DFT results

Q: What does LDA give for ZrTi6PtSi8 (Pm)?
A: The electronic DOS in a window of about ±0.4 eV centered on the Fermi energy is 0.534 states/eV per atom.

Task: estimate the PW91 result for Cr3P (I-42m, no. 121) (biaxial ε∥ = -3%, (110) plane).
Answer: electronic DOS in a window of about ±0.4 eV centered on the Fermi energy 0.961 states/eV per atom

Q: What does PBE give for Cr3W2Ta3N4 (P4mm, no. 99) (under 4 GPa)?
A: The electronic DOS in a window of about ±0.4 eV centered on the Fermi energy is 0.376 states/eV per atom.

Q: What does PBEsol give for Ti2WHfO8 (Pmmm, no. 47) (biaxial ε∥ = +0.8%, (001) plane) (remark: doubtful)?
A: The electronic DOS in a window of about ±0.4 eV centered on the Fermi energy is 0.421 states/eV per atom, the spin polarisation in the vicinity of the Fermi level is 29.71 % and the max. atomic spin moment ms is 0.386 μ_B.

Q: What does vdW-DF give for AlB6As7 (Fmm2)?
A: The electronic DOS in a window of about ±0.4 eV centered on the Fermi energy is 0.073 states/eV per atom.

Task: estimate the PBE result for V2TiRuO8 (Imm2, no. 44).
Answer: electronic DOS in a window of about ±0.4 eV centered on the Fermi energy 0.326 states/eV per atom

Q: What does PBE give for Ti3HfSi4 (Pm, no. 6) (under +0.75% shear between [100] and [010])?
A: The electronic DOS in a window of about ±0.4 eV centered on the Fermi energy is 0.391 states/eV per atom.

Q: What does PBE give for cobalt ferrite (CoFe2O4) (Fd-3m, no. 227) (biaxial ε∥ = +0.5%, (001) plane)?
A: The electronic DOS in a window of about ±0.4 eV centered on the Fermi energy is 0.721 states/eV per atom, the spin polarisation in the vicinity of the Fermi level is -94.14 % and the max. atomic spin moment ms is 2.188 μ_B.

Q: What does PBEsol give for NbCrSe2O10 (P4, no. 75) (cell parameters taken from CrNbS2O10)?
A: The electronic DOS in a window of about ±0.4 eV centered on the Fermi energy is 0.204 states/eV per atom, the spin polarisation in the vicinity of the Fermi level is 22.36 % and the max. atomic spin moment ms is 1.865 μ_B.

Q: What does PBE give for NiCoSi4 (C2/m, no. 12) (biaxial ε∥ = -1.5%, (010) plane)?
A: The electronic DOS in a window of about ±0.4 eV centered on the Fermi energy is 0.192 states/eV per atom, the ΔE vs. the undeformed cell is 5.968 meV/atom and the direction-averaged in-plane stress σip (positive for tension) is -5.042 GPa.

Q: What does revPBE give for MoReO6 (P4/nmm, no. 129)?
A: The electronic DOS in a window of about ±0.4 eV centered on the Fermi energy is 0.175 states/eV per atom.

Task: estimate the SCAN result for Ni6TaGe3Si3 (P-6m2, no. 187) (remark: doubtful: the average over energy may be far from the value at the Fermi level itself, and can even change the other way).
Answer: electronic DOS in a window of about ±0.4 eV centered on the Fermi energy 0.510 states/eV per atom